Computed values

Compound, System, Functional, Remark, Result
the aqueous cleavage of the Si-N bond of Si(CH3)(NH2)2-NHSiH3 (a cluster model of SiCN) by water (helped by H3PO4), "3 further explicit waters, etchant at 1 mol/L, associative path", PBE0-D3(BJ)/SMD//B3LYP-D4, "this method missed its lab check; the change with temperature is unreliable; probably overstates the barrier, as another protonated group would leave first; ωB97M-V's Si-N barriers are far below those from measured etch rates", log10 of the Eyring rate constant per bond (s⁻¹) at 80 °C and 1 M etchant 6.4; log10 of the Eyring rate constant per bond (s⁻¹) at 160 °C and 1 M etchant 7.5
breaking of the Si–N bond by two molecules of aqueous HF in a Si(NH2)3-NH2 cluster representing silicon nitride, "3 further explicit waters, etchant at 1 mol/L, its parts already together, associative path", PBE0-D3(BJ)/SMD//B3LYP-D4, this method missed its lab check; the change with temperature is unreliable; ωB97M-V's Si-N barriers are far below those from measured etch rates, common logarithm of the transition-state theory (TST) rate per bond per second with 1 molar pre-associated etchant at 80 °C 6.8
"aqueous cleavage of the Si-C bond of Si(OH)3-C2H5 (a cluster model of a low-k film, as made or after a plasma) by F⁻", "3 further explicit waters, etchant at 1 mol/L, associative path", LC-ωPBE-D3(BJ)/SMD//B3LYP-D4, this method missed its lab check; the change with temperature is unreliable, log10 of the Eyring rate constant per bond (s⁻¹) at 80 °C and 1 M etchant -16.2
aqueous oxidation of the Si-As bond of SiH2(OH)-AsH2 (a cluster model of arsenic-doped silicon) by peracetic acid, "3 further explicit waters, etchant at 1 mol/L, multistep oxidation", r²SCAN-D4/SMD//B3LYP-D4, "this method missed its lab check; the change with temperature is unreliable; B3LYP-D4 and ωB97M-V disagree, so the saddle may be misplaced", log10 of the Eyring rate constant per bond (s⁻¹) at 80 °C and 1 M etchant 4.6
wet-chemical oxidation of the Ge-H bond in a Ge(SiH3)2F-H cluster representing SiGe by aqueous HO2⁻, "3 further explicit waters, etchant at 1 mol/L, multistep oxidation", PBE0-D3(BJ)/SMD//B3LYP-D4, this method missed its lab check; the change with temperature is unreliable; ωB97M-V's barriers for Ge and SiGe are far above those from measured etch rates, log10 of the Eyring rate constant per bond (s⁻¹) at 80 °C and 1 M etchant -1.8
"aqueous Si(OSiH3)(OH)2-OSiH3 + H2O2 reaction (Si–O cleaved, etchant O–O bond preserved, SiO2 cluster model)", "3 further explicit waters, etchant at 1 mol/L, associative path", LC-ωPBE-D3(BJ)/SMD//B3LYP-D4, this method missed its lab check; the change with temperature is unreliable, log10 of the Eyring rate constant per bond (s⁻¹) at 80 °C and 1 M etchant -1.8
the aqueous cleavage of the Ga-N bond of Ga(OH)2(H2O)-NHGa(OH)2(H2O) (a cluster model of GaN) by OH⁻, "3 further explicit waters, etchant at 1 mol/L, hydrolysis", PBE0-D3(BJ)/SMD//B3LYP-D4, "this method missed its lab check; the change with temperature is unreliable; the metal has fewer neighbors than in many solids, so may react far more easily than its film; the metal may hold too few waters; ωB97M-V's barriers on metals are below measured ones; forms with a further bridge, which can be much lower, were left out", log10 of the Eyring rate constant per bond (s⁻¹) at 80 °C and 1 M etchant 3.2
the aqueous cleavage of the Si-O bond of SiF2-O in the ring SiF2O(SiH2O)4 (a cluster model of SiO2) by H3PO4, "3 further explicit waters, etchant at 1 mol/L, associative path", ωB97M-V/C-PCM//B3LYP-D4, this method missed its lab check; the change with temperature is unreliable, log10 of the Eyring rate constant per bond (s⁻¹) at 80 °C and 1 M etchant 2.8; log10 of the Eyring rate constant per bond (s⁻¹) at 160 °C and 1 M etchant 2.6
the aqueous cleavage of the Hf-O bond of Hf(OH)3-OAl(OH)2(H2O) (a cluster model of doped or mixed HfO2) by F⁻, "3 further explicit waters, etchant at 1 mol/L, a path on which the metal first binds the new group", r²SCAN-D4/SMD//B3LYP-D4, "this method missed its lab check; the change with temperature is unreliable; the metal has fewer neighbors than in many solids, so may react far more easily than its film; the metal may hold too few waters; ωB97M-V's barriers on metals are below measured ones; forms with a further bridge, which can be much lower, were left out", log10 of the Eyring rate constant per bond (s⁻¹) at 80 °C and 1 M etchant 5.4
aqueous reaction of OH⁻ and N(CH3)4⁺ with SiF3-N(SiH3)2 (a model cluster for Si3N4) that breaks the Si–N bond, "3 further explicit waters, etchant at 1 mol/L, its parts already together, associative path", LC-ωPBE-D3(BJ)/SMD//B3LYP-D4, this method missed its lab check; the change with temperature is unreliable; ωB97M-V's Si-N barriers are far below those from measured etch rates, common logarithm of the transition-state theory (TST) rate per bond per second with 1 molar pre-associated etchant at 80 °C 0.5
reaction of HBr with Zr(OH)3–OZr(OH)3 (model compound for ZrO2) that cleaves the Zr–O linkage in aqueous solution, "3 further explicit waters, etchant at 1 mol/L, its parts already together, a path on which the metal first binds the new group", ωB97M-V/C-PCM//B3LYP-D4, "this method missed its lab check; the change with temperature is unreliable; the metal has fewer neighbors than in many solids, so may react far more easily than its film; the metal may hold too few waters; ωB97M-V's barriers on metals are below measured ones; forms with a further bridge, which can be much lower, were left out", common logarithm of the transition-state theory (TST) rate per bond per second with 1 molar pre-associated etchant at 80 °C 3.8
the aqueous cleavage of the Si-O bond of Si(CH3)2(OH)-OH (a cluster model of a low-k organosilicate) by F⁻, "3 further explicit waters, etchant at 1 mol/L, associative path", ωB97M-V/C-PCM//B3LYP-D4, this method missed its lab check; the change with temperature is unreliable, log10 of the Eyring rate constant per bond (s⁻¹) at 80 °C and 1 M etchant -2.0
hydrolysis of the Si–O bond in the SiO2 cluster model SiF3-OSi(OH)3 by H2O in aqueous solution, "3 further explicit waters, in pure water, associative path", LC-ωPBE-D3(BJ)/SMD//B3LYP-D4, this method missed its lab check; the change with temperature is unreliable, common logarithm of the transition-state theory (TST) rate per bond per second in pure water at 80 °C 6.9; common logarithm of the transition-state theory (TST) rate per bond per second in pure water at 160 °C 6.3
the aqueous cleavage of the B-O bond of B(OH)2-OPO(OH)2 (a cluster model of borophosphosilicate glass) by HF, "3 further explicit waters, etchant at 1 mol/L, associative path", ωB97M-V/C-PCM//B3LYP-D4, this method missed its lab check; the change with temperature is unreliable, log10 of the Eyring rate constant per bond (s⁻¹) at 80 °C and 1 M etchant 6.2
aqueous oxidation of the Si-H bond of SiH(SiH3)2-H (a cluster model of silicon) by H2O2 with HF, "3 further explicit waters, etchant at 1 mol/L, its parts already together, one-step oxidation", PBE0-D3(BJ)/SMD//B3LYP-D4, "this method missed its lab check; the change with temperature is unreliable; B3LYP-D4 and ωB97M-V disagree, so the saddle may be misplaced", common logarithm of the transition-state theory (TST) rate per bond per second with 1 molar pre-associated etchant at 80 °C -8.4
scission of the Si-N bond of Si(OH)3-N(SiH3)2 (a Si3N4 model cluster) by H2PO4⁻ in aqueous solution, "3 further explicit waters, etchant at 1 mol/L, associative path", PBE0-D3(BJ)/SMD//B3LYP-D4, this method missed its lab check; the change with temperature is unreliable; ωB97M-V's Si-N barriers are far below those from measured etch rates, log10 of the Eyring rate constant per bond (s⁻¹) at 80 °C and 1 M etchant 1.9; log10 of the Eyring rate constant per bond (s⁻¹) at 160 °C and 1 M etchant 1.9